{"formula": "Hf3NbN4", "sg": "Pm-3m, No. 221", "case": "Va(N) (q = 0) (next to 4 Hf and 2 Nb), 32-atom supercell, referenced to the pure elements", "xc": "DFT-PBE", "defect formation energy [eV]": 2.2}
{"formula": "molybdenum monophosphide", "sg": "P3m1, No. 156", "case": "P(i) (q = 0), supercell of 36 atoms, under phosphorus-rich conditions", "xc": "AM05", "remark": "doubtful: it includes the strain energy of another functional's geometry", "defect formation energy [eV]": 4.0}
{"formula": "gallium(II) selenide", "sg": "P6_3/mmc, No. 194", "case": "(10-10) surface plane, 6.5 Å slab", "xc": "DFT-PBE", "density of states within about 0.2 eV of the Fermi level [states/eV per atom]": 0.385}
{"formula": "HfZrC2", "sg": "R-3m, No. 166", "case": "Mo(Zr), +1% biaxial strain in the (0001) plane (cubic {111}), 1 in 8 substituted", "xc": "DFT (LDA)", "remark": "doubtful: it includes the strain energy of another functional's geometry", "substitution energy [eV]": 2.2}
{"formula": "YScN2", "sg": "P4/mmm, No. 123", "case": "(110) surface plane, 11.8 Å slab", "xc": "HSE03", "ionization energy [eV]": 3.7}
{"formula": "Nb6BC3", "sg": "Amm2, No. 38", "xc": "DFT-PBEsol", "volume [Å³/atom]": 12}
{"formula": "K4Na4AsPCl2", "sg": "Pm, No. 6", "case": "Se(Cl) (site 2 of 2), 1 out of 4", "xc": "DFT-r2SCAN", "lattice constant a [Å]": 8.146, "lattice constant b [Å]": 4.713, "lattice constant c [Å]": 9.020, "mean distance from the doped site to its 9 nearest neighbours [Å]": 3.245, "change in volume per atom [%]": -0.625}
{"formula": "lithium iron arsenide", "sg": "P4/nmm, No. 129", "case": "(100) surface plane, 5.6 Å slab", "xc": "r²SCAN+rVV10", "remark": "doubtful", "work function [eV]": 4.2}
{"formula": "ScIn2AlN4", "sg": "Cmmm, No. 65", "case": "In(Al) (q = 0), 32-site supercell", "xc": "DFT-PBEsol", "mean outward shift of the defect site's first shell of neighbours [Å]": 0.120, "largest shift of a host atom [Å]": 0.171}
{"formula": "Li2LuBiS4", "sg": "C2/m, No. 12", "xc": "DFT-PBEsol", "lattice constant a [Å]": 12.46, "lattice constant b [Å]": 3.848, "lattice constant c [Å]": 6.745, "density [g/cm³]": 5.492, "mean distance to the nearest neighbour [Å]": 2.678, "β of the conventional cell [°]": 100.2}
{"formula": "WMoSe4", "sg": "P-3m1, No. 164", "case": "Se(Mo) (q = 0), 36-atom supercell, referenced to the pure elements", "xc": "optB88-vdW", "remark": "doubtful: it includes the strain energy of another functional's geometry", "defect formation energy [eV]": 5.3}
{"formula": "CoPd", "sg": "P-6m2, No. 187", "case": "(11-20) surface plane, 9.3 Å slab", "xc": "DFT-PBEsol", "mean distance to the nearest neighbour [Å]": 2.435, "distance between the film's outermost nuclei [Å]": 8.106, "shortest distance between two atoms [Å]": 2.296}
{"formula": "In3Ga3P3SbAs2", "sg": "Cm, No. 8", "xc": "PET-OMAD-S (machine-learned potential)", "energy of formation [eV/atom]": -0.2}
{"formula": "TaNb", "case": "thin (100)-oriented layer, around 10 Å thick, {100} surface in the parent cubic setting, substitutional Ti on the outermost Nb sites", "xc": "DFT-PBEsol", "work function [eV]": 3.5}
{"formula": "HgTiN2", "sg": "P3m1, No. 156", "xc": "AM05", "shear modulus (Hill average) [GPa]": 30.57, "Young's modulus (Hill average) [GPa]": 85.30, "elastic constant C11 [GPa]": 184.8, "elastic constant C12 [GPa]": 121.2, "elastic constant C13 [GPa]": 89.89}
{"formula": "Mg2Sn3O8", "sg": "P6_3mc, No. 186", "case": "Va(Mg) (q = 0) (4-fold site), 26-site supercell", "xc": "HSE06@PBE", "calculated gap between filled and empty levels [eV]": 1.923, "net spin moment of the cell [μB]": 2, "largest spin moment on one atom [μB]": 0.371}